compound & symmetry & case & functional & remark & result \\
\hline
zinc-blende GeSi & - & substitutional gold impurity at the silicon site, ordered model, charge -1, no free-carrier scattering, 1e20 defects/cm³ & HSE06 (partly with r2SCAN force constants) + T-matrix and Boltzmann transport & the same calculation in r2SCAN missed its lab check on dopants that give free carriers; rough, as its electronic state depends on the k-points; the real, disordered material conducts heat much less well; the force constants are rough & lattice thermal conductivity at 300 K (free paths limited by boundaries to 20 nm) 6.72 W/(m K); lattice thermal conductivity at 300 K (free paths limited by boundaries to 100 nm) 11.7 W/(m K); lattice thermal conductivity at 300 K (free paths limited by boundaries to 1000 nm) 16.4 W/(m K) \\
wurtzite BeO & P63mc & P on O's site, neutral, 1 unpaired electron, 1e20 defects/cm³ & r2SCAN + T-matrix and Boltzmann transport & this method missed its lab check; leaves out scattering by the defect's spin or reorientation; the change in the bonds probably reaches beyond the atoms calculated & lattice thermal conductivity at 300 K (perpendicular to c) 121 W/(m K); lattice thermal conductivity at 300 K (along c) 142 W/(m K) \\
C & Fd-3m & interstitial Ni, neutral & r2SCAN + T-matrix and Boltzmann transport & this method missed its lab check; rough, as it's largely extrapolated to long waves & lattice thermal conductivity at 300 K (1e21 defects/cm³) 72.5 W/(m K) \\
β-Si3N4 & P63/m & La on Si's site, charge -1, La relaxed off the site, like an interstitial beside a vacancy, no free-carrier scattering, 1e20 defects/cm³, averaged over directions & HSE06 (partly with r2SCAN force constants) + T-matrix and Boltzmann transport & the same calculation in r2SCAN missed its lab check on dopants that give free carriers; the defect's scattering is probably a little low; this method makes the pure crystal's conductivity far too high & lattice thermal conductivity at 300 K (with only the defect's force-constant change) 74.2 W/(m K) \\
alpha-Al2O3 & - & substitutional copper impurity at the aluminum site, charge -2, Cu relaxed off the site, no free-carrier scattering, 1e20 defects/cm³, averaged over directions & HSE06 (partly with r2SCAN force constants) + T-matrix and Boltzmann transport & the same calculation in r2SCAN missed its lab check on dopants that give free carriers; the defect's scattering is probably a little low; may not be converged in the phonon mesh & lattice thermal conductivity at 300 K (with only the defect's force-constant change) 29.6 W/(m K) \\
MgO & Fm-3m, No. 225 & substitutional bismuth impurity at the magnesium site, charge +1, no free-carrier scattering, 1e20 defects/cm³ & PBEsol (partly with r2SCAN force constants) + T-matrix and Boltzmann transport & the same calculation in r2SCAN missed its lab check on dopants that give free carriers; the defect's scattering is probably a little low & lattice thermal conductivity at 300 K (free paths limited by boundaries to 20 nm) 15.2 W/(m K); lattice thermal conductivity at 300 K (free paths limited by boundaries to 100 nm) 21.8 W/(m K); lattice thermal conductivity at 300 K (free paths limited by boundaries to 1000 nm) 26.9 W/(m K) \\
4H-SiC & P63mc & W on Si's site, 4H polytype, quasi-cubic (k) Si site, charge +2, no free-carrier scattering, 1e20 defects/cm³, averaged over directions & HSE06 (partly with r2SCAN force constants) + T-matrix and Boltzmann transport & the same calculation in r2SCAN missed its lab check on dopants that give free carriers; the defect's scattering is probably a little low; from a small supercell, whose images affect the defect strongly & lattice thermal conductivity at 300 K (with only the defect's force-constant change) 314 W/(m K) \\
B3 AlP & - & substitutional carbon impurity at the aluminum site, charge +1, no free-carrier scattering, 1e20 defects/cm³ & r2SCAN + T-matrix and Boltzmann transport & this method missed its lab check on dopants that give free carriers; the defect's scattering is probably a little low & lattice thermal conductivity at 300 K (free paths limited by boundaries to 20 nm) 10.8 W/(m K); lattice thermal conductivity at 300 K (free paths limited by boundaries to 100 nm) 22.6 W/(m K); lattice thermal conductivity at 300 K (free paths limited by boundaries to 1000 nm) 42.4 W/(m K) \\
wurtzite GaN & P63mc & Sr on Ga's site, charge -1, no free-carrier scattering, 1e20 defects/cm³, averaged over directions & PBEsol (partly with r2SCAN force constants) + T-matrix and Boltzmann transport & the same calculation in r2SCAN missed its lab check on dopants that give free carriers; from a small supercell, whose images affect the defect strongly & lattice thermal conductivity at 300 K (with only the defect's mass change) 204 W/(m K) \\
zinc-blende GaSb & - & substitutional fluorine impurity at the antimony site, neutral, F relaxed off the site, like an interstitial beside a vacancy, 1e20 defects/cm³ & PBEsol (partly with r2SCAN force constants) + T-matrix and Boltzmann transport & the same calculation in r2SCAN missed its lab check; from a small supercell, whose images affect the defect strongly; the host's gap nearly or wholly closes in this functional; sensitive to a small gap between the defect's levels & lattice thermal conductivity at 300 K (with only the defect's mass change) 22.8 W/(m K); lattice thermal conductivity at 300 K (with only the defect's force-constant change) 9.35 W/(m K) \\
cubic GaP & - & zinc interstitial, charge +2, no free-carrier scattering, 1e20 defects/cm³ & HSE06 (partly with r2SCAN force constants) + T-matrix and Boltzmann transport & the same calculation in r2SCAN missed its lab check on dopants that give free carriers; the defect's scattering is probably a little low & lattice thermal conductivity at 300 K (free paths limited by boundaries to 20 nm) 5.94 W/(m K); lattice thermal conductivity at 300 K (free paths limited by boundaries to 100 nm) 12.1 W/(m K); lattice thermal conductivity at 300 K (free paths limited by boundaries to 1000 nm) 23.1 W/(m K) \\
cubic In2O3 & - & substitutional fluorine impurity at the oxygen site, charge +1, no free-carrier scattering, 1e20 defects/cm³ & HSE06 (partly with r2SCAN force constants) + T-matrix and Boltzmann transport & the same calculation in r2SCAN missed its lab check on dopants that give free carriers; the change in the bonds probably reaches beyond the atoms calculated & lattice thermal conductivity at 300 K (with only the defect's mass change) 12.8 W/(m K) \\
alpha-Ge & - & substitutional beryllium atom, charge -2, no free-carrier scattering, 1e20 defects/cm³ & r2SCAN + T-matrix and Boltzmann transport & this method missed its lab check on dopants that give free carriers & lattice thermal conductivity at 300 K (with only the defect's mass change) 51.4 W/(m K); lattice thermal conductivity at 300 K (with only the defect's force-constant change) 52.9 W/(m K) \\
cubic AsB & F-43m, No. 216 & substitutional silicon impurity at the boron site, charge +1, no free-carrier scattering & r2SCAN + T-matrix and Boltzmann transport & this method missed its lab check on dopants that give free carriers & lattice thermal conductivity at 300 K (1e17 defects/cm³) 1440 W/(m K); lattice thermal conductivity at 300 K (1e18 defects/cm³) 1330 W/(m K); lattice thermal conductivity at 300 K (1e19 defects/cm³) 842 W/(m K); lattice thermal conductivity at 300 K (1e20 defects/cm³) 303 W/(m K); lattice thermal conductivity at 300 K (1e21 defects/cm³) 107 W/(m K) \\
GaInO4Zn & R3m, No. 160 & substitutional phosphorus impurity at the oxygen site, ordered model, (3 Ga + 1 Zn)-coordinated O site, charge -1, no free-carrier scattering, 1e20 defects/cm³, averaged over directions & PBEsol (partly with r2SCAN force constants) + T-matrix and Boltzmann transport & the same calculation in r2SCAN missed its lab check on dopants that give free carriers; the real, disordered material conducts heat much less well & lattice thermal conductivity at 300 K (with only the defect's mass change) 23.1 W/(m K) \\
corundum-type Ga2O3 & - & substitutional arsenic impurity at the oxygen site, charge -1, no free-carrier scattering, 1e20 defects/cm³, averaged over directions & HSE06 (partly with r2SCAN force constants) + T-matrix and Boltzmann transport & the same calculation in r2SCAN missed its lab check on dopants that give free carriers; the defect's scattering is probably a little low & lattice thermal conductivity at 300 K (free paths limited by boundaries to 20 nm) 4.66 W/(m K); lattice thermal conductivity at 300 K (free paths limited by boundaries to 100 nm) 6.32 W/(m K); lattice thermal conductivity at 300 K (free paths limited by boundaries to 1000 nm) 8.55 W/(m K) \\
c-BN & - & substitutional copper impurity at the boron site, charge -2, no free-carrier scattering, 1e20 defects/cm³ & PBEsol (partly with r2SCAN force constants) + T-matrix and Boltzmann transport & the same calculation in r2SCAN missed its lab check on dopants that give free carriers; the defect's scattering is probably a little low; from a small supercell, whose images affect the defect strongly & lattice thermal conductivity at 300 K (with only the defect's force-constant change) 476 W/(m K) \\
wurtzite ZnO & P63mc & In on Zn's site, charge +1, no free-carrier scattering, 1e20 defects/cm³, averaged over directions & HSE06 (partly with r2SCAN force constants) + T-matrix and Boltzmann transport & the same calculation in r2SCAN missed its lab check on dopants that give free carriers & lattice thermal conductivity at 300 K (with only the defect's mass change) 46.1 W/(m K) \\
zinc-blende AlAs & F-43m & vacancy on As's site, charge +3, no free-carrier scattering & PBEsol (partly with r2SCAN force constants) + T-matrix and Boltzmann transport & the same calculation in r2SCAN missed its lab check on dopants that give free carriers; the defect's scattering is probably a little low; a lower structure may have been missed; this charge state may not be the stable one & lattice thermal conductivity at 300 K (1e17 defects/cm³) 70.1 W/(m K); lattice thermal conductivity at 300 K (1e18 defects/cm³) 66.7 W/(m K); lattice thermal conductivity at 300 K (1e19 defects/cm³) 47.4 W/(m K); lattice thermal conductivity at 300 K (1e20 defects/cm³) 18.4 W/(m K); lattice thermal conductivity at 300 K (1e21 defects/cm³) 5.68 W/(m K) \\
wurtzite AlN & P63mc & O on N's site, charge -1, O relaxed off the site, no free-carrier scattering, averaged over directions & PBEsol (partly with r2SCAN force constants) + T-matrix and Boltzmann transport & the same calculation in r2SCAN missed its lab check on dopants that give free carriers; the defect's scattering is probably a little low & lattice thermal conductivity at 300 K (1e17 defects/cm³) 311 W/(m K); lattice thermal conductivity at 300 K (1e18 defects/cm³) 300 W/(m K); lattice thermal conductivity at 300 K (1e19 defects/cm³) 243 W/(m K); lattice thermal conductivity at 300 K (1e20 defects/cm³) 112 W/(m K); lattice thermal conductivity at 300 K (1e21 defects/cm³) 30.5 W/(m K) \\
rutile O2Sn & - & substitutional magnesium impurity at the tin site, charge -2, no free-carrier scattering, 1e20 defects/cm³ & r2SCAN + T-matrix and Boltzmann transport & this method missed its lab check on dopants that give free carriers; the defect's scattering is probably a little low & lattice thermal conductivity at 300 K (perpendicular to c) 33.2 W/(m K); lattice thermal conductivity at 300 K (along c) 45.9 W/(m K) \\
diamond cubic Si & - & substitutional iridium atom, neutral, 1 unpaired electron & r2SCAN + T-matrix and Boltzmann transport & this method missed its lab check; leaves out scattering by the defect's spin or reorientation; rough, as it's largely extrapolated to long waves; rough, as its electronic state depends on the k-points & lattice thermal conductivity at 300 K (1e21 defects/cm³) 12.6 W/(m K) \\
zinc-blende InP & F-43m & H on P's site, charge +2, H relaxed off the site, no free-carrier scattering, 1e20 defects/cm³ & PBEsol (partly with r2SCAN force constants) + T-matrix and Boltzmann transport & the same calculation in r2SCAN missed its lab check on dopants that give free carriers & lattice thermal conductivity at 300 K (with only the defect's mass change) 45.4 W/(m K) \\
zinc-blende AsIn & F-43m, No. 216 & substitutional titanium impurity at the indium site, charge +1, no free-carrier scattering & PBEsol (partly with r2SCAN force constants) + T-matrix and Boltzmann transport & the same calculation in r2SCAN missed its lab check on dopants that give free carriers; the defect's scattering is probably a little low; the host's gap nearly or wholly closes in this functional & lattice thermal conductivity at 300 K (1e17 defects/cm³) 20.8 W/(m K); lattice thermal conductivity at 300 K (1e18 defects/cm³) 20.6 W/(m K); lattice thermal conductivity at 300 K (1e19 defects/cm³) 19.0 W/(m K); lattice thermal conductivity at 300 K (1e20 defects/cm³) 12.6 W/(m K); lattice thermal conductivity at 300 K (1e21 defects/cm³) 5.68 W/(m K) \\